Computed values

SiO2 on the {0001} faces of 4H-SiC, added P atom (bonded to 3 C at 1.89 to 1.91 Å; 0.6 Å into the 4H-SiC from the interface at the Si face (0001) of 4H-SiC) at a Si dangling bond (backed by three C) with P in place of the Si (charge 0; 0.6 Å into the 4H-SiC from the interface at the Si face (0001) of 4H-SiC) in a stack by HSE06 (remark: one small model of the interface) → IAO-derived net atomic charge q(P) in the ground state 0.55 e